La4NiIn3 (Pmm2) by DFT (PBEsol) -> density of states within about 0.2 eV of the Fermi level 0.972 states/eV per atom
SnPt2Se6 (P-3m1), +1% biaxial strain in the (0001) plane by HSE06+D3(BJ) -> density of states within about 0.2 eV of the Fermi level 0.087 states/eV per atom, energy relative to the unstrained cell 2.411 meV/atom, mean in-plane stress, positive in tension 1.779 GPa
Au3Nb (Pmmn, no. 59) by hybrid DFT (HSE06) -> density of states within about 0.2 eV of the Fermi level 0.254 states/eV per atom
GaH3 (Immm, no. 71) by DFT-LDA -> density of states within about 0.2 eV of the Fermi level 0.183 states/eV per atom, mean Fermi velocity 4.606 10⁵ m/s
Pt6YB2 (P6/mmm, no. 191) by DFT (r2SCAN) -> density of states within about 0.2 eV of the Fermi level 0.271 states/eV per atom
ZnSn2N (P6_3/mmc, no. 194) by vdW-DF-cx (remark: doubtful) -> density of states within about 0.2 eV of the Fermi level 0.389 states/eV per atom
ZrSSe (R-3m, no. 166), at the lattice parameters of PtSSe by optB88-vdW -> density of states within about 0.2 eV of the Fermi level 0.109 states/eV per atom
ordered Ti0.5Hf0.5Zn2 (F-43m, no. 216), at the lattice parameters of TiNbZn4 by hybrid DFT (HSE06) -> density of states within about 0.2 eV of the Fermi level 0.266 states/eV per atom, spin polarisation near the Fermi level 0.00 %, largest spin moment on one atom 1.591 μB
SrPtP2 (P2/m), on the lattice of SrPtAs2 by optB88-vdW -> density of states within about 0.2 eV of the Fermi level 0.127 states/eV per atom
Ti2Rh4SiGe (Cmmm), -0.75% biaxial strain in the (001) plane by DFT (PBEsol) -> density of states within about 0.2 eV of the Fermi level 0.491 states/eV per atom, energy relative to the unstrained cell 2.424 meV/atom, mean in-plane stress, positive in tension -3.797 GPa
CdRh3Ca2 (R-3m, no. 166), at the lattice parameters of Ca2Rh3Zn by rVV10 -> density of states within about 0.2 eV of the Fermi level 0.757 states/eV per atom
AgTi2 (I4/mmm, no. 139) by SCAN -> density of states within about 0.2 eV of the Fermi level 0.497 states/eV per atom, mean Fermi velocity 4.034 10⁵ m/s